Calculated properties

Al4Ga3Ti2 (C2/m)
functional: r²SCAN
volume-normalised absorption cross-section of a small spherical particle in water over 400–700 nm: 8.8 μm²/μm³
volume-normalised absorption cross-section of a small spherical particle in water over 700–1350 nm: 3.4 μm²/μm³

GaNi5Fe2 (Fmmm)
functional: r²SCAN
volume-normalised absorption cross-section of a small spherical particle in water over 400–700 nm: 14 μm²/μm³
volume-normalised absorption cross-section of a small spherical particle in water over 700–1350 nm: 4.4 μm²/μm³

Y2Pt3Al4Si (P-4m2)
functional: r²SCAN
volume-normalised absorption cross-section of a small spherical particle in water over 400–700 nm: 20 μm²/μm³
volume-normalised absorption cross-section of a small spherical particle in water over 700–1350 nm: 5.6 μm²/μm³

ZrPt3 (P63/mmc)
functional: r²SCAN
volume-normalised absorption cross-section of a small spherical particle in water over 400–700 nm: 8.7 μm²/μm³
volume-normalised absorption cross-section of a small spherical particle in water over 700–1350 nm: 2.5 μm²/μm³

AuTa4C2S (P-6m2)
functional: r²SCAN
volume-normalised absorption cross-section of a small spherical particle in water over 400–700 nm: 16 μm²/μm³
volume-normalised absorption cross-section of a small spherical particle in water over 700–1350 nm: 3.6 μm²/μm³

Ag4CuSc5 (P4/mmm)
functional: r²SCAN
volume-normalised absorption cross-section of a small spherical particle in water over 400–700 nm: 27 μm²/μm³
volume-normalised absorption cross-section of a small spherical particle in water over 700–1350 nm: 10 μm²/μm³

Ga4Zn3Mg4 (P2/m)
functional: r²SCAN
volume-normalised absorption cross-section of a small spherical particle in water over 400–700 nm: 9.2 μm²/μm³
volume-normalised absorption cross-section of a small spherical particle in water over 700–1350 nm: 2.1 μm²/μm³

Sc2CBi (P63/mmc)
functional: r²SCAN
volume-normalised absorption cross-section of a small spherical particle in water over 400–700 nm: 17 μm²/μm³
volume-normalised absorption cross-section of a small spherical particle in water over 700–1350 nm: 4.7 μm²/μm³

AuPtZr (Cmcm)
functional: r²SCAN
volume-normalised absorption cross-section of a small spherical particle in water over 400–700 nm: 9.0 μm²/μm³
volume-normalised absorption cross-section of a small spherical particle in water over 700–1350 nm: 5.6 μm²/μm³

strontium cobaltite (R-3m)
functional: r²SCAN+U
volume-normalised absorption cross-section of a small spherical particle in water over 400–700 nm: 46 μm²/μm³
volume-normalised absorption cross-section of a small spherical particle in water over 700–1350 nm: 8.9 μm²/μm³

Mg3Ni2 (R-3)
functional: r²SCAN
volume-normalised absorption cross-section of a small spherical particle in water over 400–700 nm: 15 μm²/μm³
volume-normalised absorption cross-section of a small spherical particle in water over 700–1350 nm: 5.2 μm²/μm³

AuScLa (P4/nmm)
functional: r²SCAN
volume-normalised absorption cross-section of a small spherical particle in water over 400–700 nm: 20 μm²/μm³
volume-normalised absorption cross-section of a small spherical particle in water over 700–1350 nm: 5.6 μm²/μm³

Ga4AuNi3La2 (P-4m2)
functional: r²SCAN
volume-normalised absorption cross-section of a small spherical particle in water over 400–700 nm: 22 μm²/μm³
volume-normalised absorption cross-section of a small spherical particle in water over 700–1350 nm: 6.0 μm²/μm³

Rh3Sc2Si5 (Ibam)
functional: r²SCAN
volume-normalised absorption cross-section of a small spherical particle in water over 400–700 nm: 13 μm²/μm³
volume-normalised absorption cross-section of a small spherical particle in water over 700–1350 nm: 6.9 μm²/μm³

InZnHf2 (P4/mmm)
functional: r²SCAN
volume-normalised absorption cross-section of a small spherical particle in water over 400–700 nm: 17 μm²/μm³
volume-normalised absorption cross-section of a small spherical particle in water over 700–1350 nm: 7.0 μm²/μm³

Mg2Sb (C2/m)
functional: r²SCAN
volume-normalised absorption cross-section of a small spherical particle in water over 400–700 nm: 13 μm²/μm³
volume-normalised absorption cross-section of a small spherical particle in water over 700–1350 nm: 8.7 μm²/μm³